First-principles data

According to r²SCAN, AgBa₆Pt₂ (No. 146) has an average volume of barium atoms by Bader partitioning of 45.2 Å^3, an average volume of platinum atoms by Bader partitioning of 49.1 Å^3 and an average volume of silver atoms by Bader partitioning of 52.4 Å^3. At the r²SCAN level, Mn₄NbTi (No. 160) shows an average volume of titanium atoms by Bader partitioning of 10.9 Å^3, an average volume of niobium atoms by Bader partitioning of 16.4 Å^3 and an average volume of manganese atoms by Bader partitioning of 14.3 Å^3. According to r²SCAN, IrLa₂Pt (No. 164) has an average volume of lanthanum atoms by Bader partitioning of 22.7 Å^3, an average volume of iridium atoms by Bader partitioning of 28.8 Å^3 and an average volume of platinum atoms by Bader partitioning of 29.4 Å^3. At the r²SCAN level, LaSc2Ir2 (I4/mmm) shows an average volume of lanthanum atoms by Bader partitioning of 22.8 Å^3, an average volume of scandium atoms by Bader partitioning of 11.6 Å^3 and an average volume of iridium atoms by Bader partitioning of 32.1 Å^3. At the r2SCAN+rVV10 level, C₁₈H₁₅NO₅ (No. 9) shows an average volume of carbon atoms by Bader partitioning of 9.6 Å^3, an average volume of hydrogen atoms by Bader partitioning of 6.5 Å^3, an average volume of oxygen atoms by Bader partitioning of 15.2 Å^3 and an average volume of nitrogen atoms by Bader partitioning of 13.8 Å^3. At the r²SCAN level, Al₃Ir₂NiTi₂Zr (No. 38) shows an average volume of zirconium atoms by Bader partitioning of 13.0 Å^3, an average volume of titanium atoms by Bader partitioning of 10.0 Å^3, an average volume of nickel atoms by Bader partitioning of 24.4 Å^3, an average volume of iridium atoms by Bader partitioning of 27.8 Å^3 and an average volume of aluminum atoms by Bader partitioning of 8.6 Å^3. At the r2SCAN+rVV10 level, C₄H₉N₇ (No. 11) shows an average volume of carbon atoms by Bader partitioning of 8.8 Å^3, an average volume of hydrogen atoms by Bader partitioning of 4.4 Å^3 and an average volume of nitrogen atoms by Bader partitioning of 14.0 Å^3. According to r2SCAN+rVV10, CaIn₄S₈Sn (No. 160) has an average volume of calcium atoms by Bader partitioning of 15.3 Å^3, an average volume of indium atoms by Bader partitioning of 17.1 Å^3, an average volume of tin atoms by Bader partitioning of 20.4 Å^3 and an average volume of sulfur atoms by Bader partitioning of 30.2 Å^3. At the r²SCAN level, N₈Sc₄TaZr₃ (No. 166) shows an average volume of scandium atoms by Bader partitioning of 8.8 Å^3, an average volume of zirconium atoms by Bader partitioning of 11.1 Å^3, an average volume of tantalum atoms by Bader partitioning of 11.4 Å^3 and an average volume of nitrogen atoms by Bader partitioning of 12.9 Å^3. At the r²SCAN level, AsSc₄Se₂ (No. 63) shows an average volume of scandium atoms by Bader partitioning of 13.6 Å^3, an average volume of arsenic atoms by Bader partitioning of 34.1 Å^3 and an average volume of selenium atoms by Bader partitioning of 29.1 Å^3. At the r2SCAN+rVV10 level, BeTe₂Zn (No. 31) shows an average volume of zinc atoms by Bader partitioning of 16.4 Å^3, an average volume of beryllium atoms by Bader partitioning of 3.1 Å^3 and an average volume of tellurium atoms by Bader partitioning of 40.5 Å^3. At the r²SCAN level, Ca3In8 (C2/m) shows an average volume of calcium atoms by Bader partitioning of 16.1 Å^3 and an average volume of indium atoms by Bader partitioning of 31.4 Å^3. At the r2SCAN+rVV10 level, C₇H₁₆B₉N (No. 9) shows an average volume of carbon atoms by Bader partitioning of 10.5 Å^3, an average volume of hydrogen atoms by Bader partitioning of 8.7 Å^3, an average volume of boron atoms by Bader partitioning of 5.9 Å^3 and an average volume of nitrogen atoms by Bader partitioning of 13.0 Å^3. At the r²SCAN level, Ba₄Cu (No. 87) shows an average volume of barium atoms by Bader partitioning of 50.8 Å^3 and an average volume of copper atoms by Bader partitioning of 44.0 Å^3. At the r2SCAN+rVV10 level, RaAsH (R3m) shows an average volume of radium atoms by Bader partitioning of 33.9 Å^3, an average volume of arsenic atoms by Bader partitioning of 41.8 Å^3 and an average volume of hydrogen atoms by Bader partitioning of 9.0 Å^3. According to r²SCAN, As₄Ca₃Mg₂Ni₂ (No. 164) has an average volume of calcium atoms by Bader partitioning of 13.9 Å^3, an average volume of magnesium atoms by Bader partitioning of 6.3 Å^3, an average volume of nickel atoms by Bader partitioning of 18.1 Å^3 and an average volume of arsenic atoms by Bader partitioning of 34.7 Å^3. At the r²SCAN level, Au₅Pd₆Te (No. 71) shows an average volume of palladium atoms by Bader partitioning of 15.4 Å^3, an average volume of gold atoms by Bader partitioning of 18.0 Å^3 and an average volume of tellurium atoms by Bader partitioning of 17.5 Å^3. At the r²SCAN level, AsF₅Rb₂ (No. 63) shows an average volume of rubidium atoms by Bader partitioning of 24.6 Å^3, an average volume of arsenic atoms by Bader partitioning of 14.9 Å^3 and an average volume of fluorine atoms by Bader partitioning of 15.3 Å^3. According to r2SCAN+rVV10, BrH₂Sm (No. 166) has an average volume of samarium atoms by Bader partitioning of 16.7 Å^3, an average volume of hydrogen atoms by Bader partitioning of 8.0 Å^3 and an average volume of bromine atoms by Bader partitioning of 33.5 Å^3. At the r²SCAN level, AuKN₄O₁₂ (No. 14) shows an average volume of potassium atoms by Bader partitioning of 20.6 Å^3, an average volume of gold atoms by Bader partitioning of 17.6 Å^3, an average volume of nitrogen atoms by Bader partitioning of 5.9 Å^3 and an average volume of oxygen atoms by Bader partitioning of 15.6 Å^3. At the r²SCAN level, AuBiMg₂Pd₄ (No. 166) shows an average volume of magnesium atoms by Bader partitioning of 5.8 Å^3, an average volume of palladium atoms by Bader partitioning of 20.6 Å^3, an average volume of gold atoms by Bader partitioning of 20.6 Å^3 and an average volume of bismuth atoms by Bader partitioning of 22.0 Å^3. According to r²SCAN, RuSc₆Zn₅ (No. 65) has an average volume of scandium atoms by Bader partitioning of 11.8 Å^3, an average volume of ruthenium atoms by Bader partitioning of 28.4 Å^3 and an average volume of zinc atoms by Bader partitioning of 23.5 Å^3. According to r²SCAN, Cu₄Hf₃Zn₂ (No. 12) has an average volume of hafnium atoms by Bader partitioning of 14.6 Å^3, an average volume of copper atoms by Bader partitioning of 15.7 Å^3 and an average volume of zinc atoms by Bader partitioning of 15.5 Å^3. At the r2SCAN+rVV10 level, Cl₈Ga₂HgSr (No. 148) shows an average volume of strontium atoms by Bader partitioning of 19.4 Å^3, an average volume of mercury atoms by Bader partitioning of 39.8 Å^3, an average volume of gallium atoms by Bader partitioning of 11.0 Å^3 and an average volume of chlorine atoms by Bader partitioning of 32.3 Å^3. At the r²SCAN level, ScMgAl2 (P4/mmm) shows an average volume of scandium atoms by Bader partitioning of 12.8 Å^3, an average volume of magnesium atoms by Bader partitioning of 6.5 Å^3 and an average volume of aluminum atoms by Bader partitioning of 27.6 Å^3. At the r²SCAN level, NiY₈Zn₂ (No. 12) shows an average volume of yttrium atoms by Bader partitioning of 22.4 Å^3, an average volume of nickel atoms by Bader partitioning of 38.7 Å^3 and an average volume of zinc atoms by Bader partitioning of 37.3 Å^3. At the r²SCAN level, Ca₄HfN₈Ta₃ (No. 166) shows an average volume of calcium atoms by Bader partitioning of 11.2 Å^3, an average volume of hafnium atoms by Bader partitioning of 10.7 Å^3, an average volume of tantalum atoms by Bader partitioning of 10.8 Å^3 and an average volume of nitrogen atoms by Bader partitioning of 13.4 Å^3. At the r²SCAN level, Mn₂NiPt₈ (No. 12) shows an average volume of manganese atoms by Bader partitioning of 9.8 Å^3, an average volume of nickel atoms by Bader partitioning of 10.2 Å^3 and an average volume of platinum atoms by Bader partitioning of 16.6 Å^3. At the r²SCAN level, Hf4W2C3P3 (C2/c) shows an average volume of hafnium atoms by Bader partitioning of 11.7 Å^3, an average volume of tungsten atoms by Bader partitioning of 13.6 Å^3, an average volume of carbon atoms by Bader partitioning of 12.4 Å^3 and an average volume of phosphorus atoms by Bader partitioning of 19.3 Å^3. At the r²SCAN level, Ba3CaSb2O9 (C2/c) shows an average volume of barium atoms by Bader partitioning of 23.9 Å^3, an average volume of calcium atoms by Bader partitioning of 10.9 Å^3, an average volume of antimony atoms by Bader partitioning of 9.0 Å^3 and an average volume of oxygen atoms by Bader partitioning of 14.7 Å^3. According to r2SCAN+U, orthorhombic BiCrO₃ has an average volume of bismuth atoms by Bader partitioning of 16.2 Å^3, an average volume of chromium atoms by Bader partitioning of 7.5 Å^3 and an average volume of oxygen atoms by Bader partitioning of 11.5 Å^3. At the r²SCAN level, Nb₂Te₄V (No. 12) shows an average volume of niobium atoms by Bader partitioning of 16.2 Å^3, an average volume of vanadium atoms by Bader partitioning of 12.8 Å^3 and an average volume of tellurium atoms by Bader partitioning of 31.4 Å^3.